DFT results

α-AlF$_3$(01$\bar{1}$2) with one extra AlF$_3$ formula unit, reaction Al(tfac)* + 2 F* → AlF2(tfac)(g) (tfac = trifluoroacetylacetonate) at the added Al atom (originally bonded to 5 F), 1.92 nm² cell
functional: RPBE//r²SCAN+rVV10
remark: not checked against measurements; a state may be metastable
desorption energy of the etch product: 0.81 eV

fluorinated monoclinic ZrO2(-111), with 18.0 F per nm², reaction Zr(hfac)3* + F* → Zr vacancy + ZrF(hfac)3(g) at a top Zr atom (originally bonded to 6 F; already out on the surface, 6.4 Å from its lattice site), in a rebuilt form of the surface, 1.33 nm² cell
functional: r²SCAN+rVV10
remark: not checked against measurements; crowded by its periodic images; the surface has many rebuilt forms, and lower ones may exist; the surface is metastable, as it has a lower form
desorption energy of the etch product: 3.26 eV

(001) facet of SnF$_4$, reaction Sn(NMe3)2* + 4 F* → Sn vacancy + SnF4(NMe3)2(g) at a top Sn atom (originally bonded to 6 F), 1.65 nm² cell
functional: RPBE//r²SCAN+rVV10
remark: not checked against measurements; a state may be metastable
desorption energy of the etch product: 0.89 eV

GaF$_3$(01$\bar{1}$2) with one added GaF$_3$ unit, reaction Ga(OCH3)3* → Ga(OCH3)3(g) at the added Ga atom (originally bonded to 6 F), 2.01 nm² cell
functional: ωB97M-V//r²SCAN+rVV10
remark: not checked against measurements
desorption energy of the etch product: 4.43 eV

(10$\bar{1}$4) facet of MnCl$_2$, reaction MnBr2* → Mn vacancy + MnBr2(g) at a top Mn atom (originally bonded to 5 Cl), 1.58 nm² cell
functional: r²SCAN+rVV10
remark: not checked against measurements
desorption energy of the etch product: 2.81 eV

F-terminated bixbyite Y$_2$O$_3$(111) (3.1 F nm⁻²), reaction Y(OCH3)3* → Y vacancy + Y(OCH3)3(g) at a top Y atom (originally bonded to 3 O and 3 F), 1.94 nm² cell
functional: RPBE//r²SCAN+rVV10
remark: not checked against measurements
desorption energy of the etch product: 5.61 eV

FeCl2(10-14), reaction FeI2* → Fe vacancy + FeI2(g) at a top Fe atom (originally bonded to 5 Cl), 1.50 nm² cell
functional: HSE06-D3(BJ)//r²SCAN+rVV10
remark: not checked against measurements; includes a rearrangement of the surface; the vacancy's form may be peculiar to r2SCAN+rVV10
desorption energy of the etch product: 3.61 eV

fluorinated α-Al$_2$O$_3$(0001) with 15.3 F/nm², reaction Al(SCH3)* + 2 F* → Al vacancy + AlF2(SCH3)(g) at a top Al atom (originally bonded to 3 O and 3 F), 1.37 nm² cell
functional: r²SCAN+rVV10
remark: not checked against measurements
desorption energy of the etch product: 3.90 eV